DFT results

* amorphous Ta2O5 with 4.7 OH per nm², C atom (in C9H21O3Ti; bonded to 3 H and C; one of 6 alike) of the adsorbed product of the step O-H* + Ti(OiPr)4 → O-Ti(OiPr)3* + iPrOH, coverage 0.79 per nm²: r²SCAN ΔSCF on r²SCAN+rVV10 geometries (remark: not checked against measurements; one small patch, and a learned potential made the glass; the surface is metastable, as it has a lower form; the product may have lower forms) core-level C 1s binding-energy shift (relative to C bonded to 3 H and C in gaseous Ti(OiPr)4) -0.70 eV, initial-state part of the C 1s shift (relative to C bonded to 3 H and C in gaseous Ti(OiPr)4) 0.08 eV, final-state (screening) part of the C 1s shift (relative to C bonded to 3 H and C in gaseous Ti(OiPr)4) -0.78 eV
* reactant complex of the gas-phase protolysis Ir(acac)3 + CH3OH → Ir(CH3O)(acac)2 + Hacac, singlet; Hacac: acetylacetone (enol), acac: acetylacetonate: PW6B95-D3(BJ)//ωB97X-D3(BJ) (remark: not checked against measurements) enthalpy at 298 K relative to the separated reactants -33.7 kJ/mol
* an O vacancy near the interface of Al2O3 on As-terminated In0.5Ga0.5As(001), 1.8 Å into the amorphous Al2O3 from interface 1, the upper As-terminated (001) face of In0.5Ga0.5As against Al2O3, total charge 0, reaction: the O vacancy + H2 → 2 H on its cations: r²SCAN+rVV10 + transition-state theory with a kT/h prefactor (remark: one path at one site in one model; not checked against measurements) log10 of the zero-point-corrected reverse rate per second (at 125 °C) -10.0, log10 of the zero-point-corrected reverse rate per second (at 400 °C) -0.4
* freestanding (0001)-oriented film of wurtzite ZnO (P63mc, 6 cation layers thick), 4 H⁺ on the negative surface balanced by as many NH2⁻ on the positive surface, adsorbed in a 36 Å² (2×2) cell: one-shot HSE06 on r²SCAN+rVV10 orbitals and geometries (remark: not checked against measurements; some molecules are loosely bound and turn easily; sensitive to the arrangement of H; the k-mesh can miss a band edge) electron affinity (from the bulk band edge, polarization's positive face) 2.58 eV, electron affinity (from the bulk band edge, polarization's negative face) 2.69 eV
* ordered Hf0.5Zr0.5O2 (Pc, no. 7), nitrogen–titanium defect pair (N_O–Ti_Hf), polar orthorhombic phase, Hf and Zr in alternate (001) planes, charge +3, at a 3-fold site of O, C1 symmetry, local vibrational mode: the only one: r²SCAN (remark: its lab check passed, but had no case like this) harmonic wavenumber 943 cm-1, harmonic wavenumber (¹⁵N in place of ¹⁴N at the defect's N) 924 cm-1
* pyridine adsorbed on hydroxylated monoclinic ZrO2(-111), with 2.3 terminal OH, 2.3 bridging OH and 2.3 H2O per nm², 0.75 intact molecules per nm²: HSE06-D3//r²SCAN+rVV10 (remark: not checked against measurements) adsorption energy (negative if bound) -1.40 eV
* reaction MoF6* + SiCl3* → MoF5* + SiCl3F* on Si-terminated hexagonal MoSi2(10-11): RPBE//rev-vdW-DF2 (remark: the surface itself rearranges; only an estimate, as no saddle converged; further bonds break past the saddle) activation barrier from the separately adsorbed reactants 1.17 eV
* amorphous In-Ga oxide (In:Ga = 2:1), O atom (bonded to 3 In and 1 Ga; 3.96 Å from the defect) at an O vacancy holding two H (charge 0; as two H on metals; the missing O was bonded to 2 In and 1 Ga; nearest metals Ga at 1.9 Å, In at 2.0 Å, In at 2.1 Å, In at 3.4 Å and In at 3.8 Å): r²SCAN (remark: not checked against measurements; a learned potential made the glass; the structure isn't a minimum in HSE06; includes a lasting rearrangement of the glass; with the core hole its sign may differ) initial-state O 1s binding-energy shift (relative to its element's mean in the defect-free film) -0.01 eV, initial-state O 1s binding-energy shift (relative to the same atom without the defect) -0.01 eV